At the PBEsol level, the band of the Si-N stretch of NH2 bonded to Si (mixed with the motion of the slab's own bonds; 4 modes per cell) at the reacting site before the step N-H* + MoF6 → N-MoF5* + HF on β-Si$_3$N$_4$(0001) functionalized with NH$_2$ at 6.0/nm² and NH at 6.0/nm² (cell area 1.5 nm²) (remark: such values missed their lab check in r2SCAN+rVV10) shows an intensity-weighted band center in the harmonic approximation of 822 cm^-1.
According to r2SCAN+rVV10, the band of the O-H stretch of OH bonded to Hf (the 3rd highest in wavenumber of 3 such; one mode per cell) at the reacting site before the step Hf-O-H* + SiH3(NiPr2) → Hf-O-SiH3* + HNiPr2 (earlier: HfCl4 binds at O-H and loses Cl as HCl, then H2O replaces the grafted group's Cl with OH, releasing HCl (three times)) on α-cristobalite SiO$_2$(101) surface with 4.9 single silanol groups per nm² (cell area 1.6 nm²) (remark: such values missed their lab check in r2SCAN+rVV10) has a harmonic frequency of 3807 cm^-1, a band position with Morse anharmonic correction of 3623 cm^-1 and a harmonic frequency ω of the deuterated analog (D for H) of 2771 cm^-1.
According to HSE06 at r2SCAN's lattice, a substitutional Sb atom complexed with H at an interstitial site ($\mathrm{Sb_{Si}}$–$\mathrm{H_{i}}$) in Si (charge 0, C3v symmetry, local vibrational mode: the highest of 2, mainly a stretch of Si-H) has a vibrational wavenumber in the harmonic approximation using a cell with 64 sites and a single k point of 1703 cm^-1.
At the r²SCAN level, C replacing O complexed with H at an interstitial site ($\mathrm{C_{O}}$–$\mathrm{H_{i}}$) in ferroelectric orthorhombic HfO$_2$ (charge -1, at a 4-fold site of O, C1 symmetry, local vibrational mode: the 3rd highest of 3) (remark: its lab check passed, but had no case like this; may lie within the host's longitudinal optical band) shows a harmonic vibrational frequency of 806 cm^-1.
At the HSE06 at r2SCAN's lattice level, F replacing C complexed with P replacing Si ($\mathrm{F_{C}}$–$\mathrm{P_{Si}}$) in 4H-SiC (P6$_3$mc) (4H polytype, charge 0, C1 symmetry, local vibrational mode: the only one, mostly of atoms other than the defect's F and P, in a phonon gap) (remark: its lab check passed, but had no case like this) shows a harmonic vibrational frequency of 724 cm^-1.